Formula; Case; Method; Remark; Result
an antiparallel bilayer of PtS2 on H-MoTe2 sliding from AbA BaC to AbA CbA stacking; sites lettered from the bottom, anions in capitals, strained to a common lattice; HSE06-D3(BJ) on r²SCAN+rVV10 geometries; not checked against measurements; "change in the electrostatic potential step (vacuum above minus below) -50.2 mV; switchable 2D polarization (half the magnitude of the change in the vertical dipole per area) 0.222 pC/m"
R-stacked bilayer MoS2 sliding from the AbA BcB to the AbA CaC configuration; at 2 GPa vertical pressure, sites listed from the bottom up, capitals for anions; HSE06-D3(BJ) on r²SCAN+rVV10 geometries; not checked against measurements; "change in the electrostatic potential step (vacuum above minus below) 155.0 mV; switchable 2D polarization (half the magnitude of the change in the vertical dipole per area) 0.686 pC/m"
a bilayer of MoSSe (Se-Mo-S from the bottom) on MoSSe (S-Mo-Se from the bottom) sliding from AbA BcB to AbA CaC stacking; sites lettered from the bottom, anions in capitals; HSE06-D3(BJ) on r²SCAN+rVV10 geometries; not checked against measurements; "change in the electrostatic potential step (vacuum above minus below) 69.5 mV; switchable 2D polarization (half the magnitude of the change in the vertical dipole per area) 0.308 pC/m"
a parallel bilayer of WS2 sliding from AbA BcB to AbA CaC stacking; at -1% biaxial strain, sites lettered from the bottom, anions in capitals; HSE06-D3(BJ) on r²SCAN+rVV10 geometries; not checked against measurements; "change in the electrostatic potential step (vacuum above minus below) 89.6 mV; switchable 2D polarization (half the magnitude of the change in the vertical dipole per area) 0.396 pC/m"
bilayer of α-In2Se3-type In2S3 (fourfold side down) sliding from AbBcA BaAcB to AbBcA CbBaC stacking; registry given bottom first, anions in caps; LDA; "not checked against measurements; rough, as the gap is nearly or fully closed; a layer's own planes slip at some shifts, so it may keep its form only by symmetry"; "change in the electrostatic potential step (vacuum above minus below) -2.7 mV; switchable 2D polarization (half the magnitude of the change in the vertical dipole per area) 0.012 pC/m; peak interlayer shear stress (out of AbBcA BaAcB stacking) 366 MPa"
antiparallel bilayer of HfS2 on H-MoTe2 sliding from AbA BaC to AbA CbA stacking; stacking listed bottom to top, anions in uppercase, layers strained to a common in-plane lattice constant; r²SCAN+rVV10; "not checked against measurements; rough, as the gap is nearly or fully closed"; "change in the electrostatic potential step (vacuum above minus below) -59.5 mV; switchable 2D polarization (half the magnitude of the change in the vertical dipole per area) 0.264 pC/m; interlayer binding energy (in AbA CbA stacking) 19.24 meV/Å²; sliding barrier (out of AbA CbA stacking) 18.21 meV per unit cell; sliding barrier per area (out of AbA CbA stacking) 1.640 meV/Å²; sliding barrier (out of AbA BaC stacking) 9.86 meV per unit cell"
AbBcA BaCcB → AbBcA CbAaC sliding pathway of bilayer α-In2Se3 with its four-coordinate sides on the outside; at 8 GPa vertical pressure, sites listed from the bottom up, capitals for anions; HSE06-D3(BJ) on r²SCAN+rVV10 geometries; "not checked against measurements; a layer's own planes slip at some shifts, so it may keep its form only by symmetry; the stacking is a saddle in r2SCAN+rVV10 once the layers' own planes may shear"; "change in the electrostatic potential step (vacuum above minus below) -111.9 mV; switchable 2D polarization (half the magnitude of the change in the vertical dipole per area) 0.495 pC/m"
antiparallel bilayer SnSe2 sliding from AbC AcB to AbC BaC stacking; registry given bottom first, anions in caps; r²SCAN+rVV10; not checked against measurements; "change in the electrostatic potential step (vacuum above minus below) -33.5 mV; switchable 2D polarization (half the magnitude of the change in the vertical dipole per area) 0.148 pC/m; interlayer binding energy 16.21 meV/Å²; sliding barrier 19.60 meV per unit cell; sliding barrier per area 1.554 meV/Å²; peak interlayer shear stress 356 MPa"